Calculated properties

Compound	Symmetry	experimental value	Method	E_f [eV per atom]
orthorhombic Fe3Pt13	Amm2	-	r2SCAN	-0.1
trigonal MgBe2P2	P-3m1	-	HSE06	-0.6
Ca10Al6Ge9	R-3m	-	r2SCAN	-0.6
orthorhombic CdZn2S3	Cmc2_1	-	r2SCANh	-1.0
orthorhombic La3P2S	Immm	-	r2SCAN+rVV10	-2.1
Mn2Ge	P63/mmc	-	r2SCAN	-0.2
hexagonal ThCoSn	P-62m	-	r2SCAN+rVV10	-0.5
Sm2Mn2O7	Fd-3m	-	r2SCAN	-2.9
tetragonal Fe7Ga	I4/mmm	-	r2SCAN+rVV10	-0.1
fcc Pr	-	-	r2SCAN+rVV10	0.0
laihunite (Fe3Si2O8)	-	-	r2SCAN	-2.2
tetragonal Zr3Al	I4/mmm	-	r2SCAN	-0.3
trigonal Hf6CN2	P-31m	-	r2SCAN	-1.1
tetragonal CaO2	I4/mmm	formation enthalpy -661 kJ/mol, or -2.28 eV/atom (298 K)	HSE06	-1.9
hexagonal FeRh3	P6_3/mmc	-	r2SCAN	-0.1
tetragonal Cs4IrO5	I4	-	r2SCAN	-1.3